m-zirconium(IV) oxide, F_O-Al_Zr pair, charge +1, spin 1/2, on the O site with 3 Zr at a mean 2.09 Å, about C1 symmetry, nucleus: O with 4 Zr at 2.15 to 2.32 Å, 2.55 Å from the atom with the most spin / HSE06 hybrid DFT (remark: a lower, rearranged state exists) / p-orbital spin population in the atom's PAW sphere 0.018 electrons
hafnium(IV) oxide (HfO2) (space group Pca21, orthorhombic), F_O-F_O pair, charge +1, spin 1/2, on the O site with 3 Hf at a mean 2.10 Å and the O site with 3 Hf at a mean 2.10 Å, about C1 symmetry, nucleus: O with 4 Hf at 2.12 to 2.22 Å, 2.12 Å from the atom with the most spin / HSE06 hybrid DFT (remark: this charge is never the stable one; the electron may be partly the host's own) / p-orbital spin population in the atom's PAW sphere 0.027 electrons